{"formula": "Ba2YTaS6", "sg": "R-3m", "xc": "r²SCAN+rVV10", "mean Ba Bader volume [Å³]": 28.6, "mean Y Bader volume [Å³]": 13.6, "mean Ta Bader volume [Å³]": 11.5, "mean S Bader volume [Å³]": 29.8}
{"formula": "LaPt3Al2", "sg": "P6/mmm", "xc": "r²SCAN", "calculated energy gap including spin-orbit interaction [eV]": 0.00}
{"formula": "Cs2NaCrH6", "sg": "P-3m1", "xc": "HSE06", "calculated E_gap [eV]": 4.82}
{"formula": "monoclinic copper molybdenum bromide (Cu2MoBr6)", "sg": "C2/m, #12", "xc": "HSE06", "max. abs. magnetic moment per Mo atom (within atomic spheres) [Bohr magnetons]": 2.25, "max. abs. magnetic moment per Cu atom (within atomic spheres) [Bohr magnetons]": 0.54}
{"formula": "Ta4W3Ir", "sg": "Pmmm", "xc": "r²SCAN", "electronic DOS at the Fermi energy [per eV per atom]": 0.50}
{"formula": "orthorhombic sodium copper hafnium sulfide (NaCuHfS3)", "sg": "Cmcm, #63", "xc": "r²SCAN", "effective electron mass in the a direction [m_e]": 0.26, "b-axis electron effective mass [m_e]": 2.7, "electron m* (∥ c) [m_e]": 3.3}
{"formula": "BaPdO3", "sg": "P63cm", "xc": "r²SCAN", "pressure coefficient of the band gap dE_g/dP [meV/GPa]": -5.1, "calculated volumetric deformation potential of the energy gap [eV]": 0.39, "calculated direct-gap volume deformation potential aV [eV]": -0.71, "bulk modulus [GPa]": 75.3}
{"formula": "rhombohedral gadolinium nickel aluminum germanide (GdNiAl4Ge2)", "sg": "R-3m, #166", "xc": "r²SCAN", "abs(CQ) for Ni [MHz]": 3.59, "max. NQR freq. (Ni) [MHz]": 1.79, "Vzz at the Ge nucleus [×10²¹ V/m²]": -0.30, "electric field gradient asymmetry η at the germanium nucleus": 0.00, "abs(CQ) for Ge [MHz]": 1.43, "max. NQR freq. (Ge) [MHz]": 0.238}
{"formula": "Zn4MnTe5", "sg": "P3m1", "xc": "r²SCAN+rVV10", "E_hull [meV per atom]": 16, "cohesive energy per atom [eV/atom]": 2.80, "D_calc [g/cm³]": 5.53, "formation energy with SOC [eV/atom]": -0.516}
{"formula": "tetragonal calcium bismuth sulfide (Ca4Bi2S)", "sg": "I4/mmm, #139", "xc": "r²SCAN+rVV10", "electron effective mass in the ab plane [m_e]": 0.29, "electron m* (∥ c) [m_e]": 1.1}
{"formula": "orthorhombic HfTiMn intermetallic", "sg": "Amm2, #38", "xc": "r²SCAN", "Fermi-level DOS including spin-orbit effects [per eV per atom]": 0.99, "cohesion energy calculated with SO coupling [eV/atom]": 4.70}
{"formula": "orthorhombic thulium iron germanide (TmFe4Ge2)", "sg": "Pnnm, #58", "xc": "r²SCAN", "net non-4f magnetic moment [μB per formula unit]": 9.67, "μ₀M (excl. 4f moments) [T]": 1.09, "percent spin polarization at the Fermi level excluding 4f moments": -12}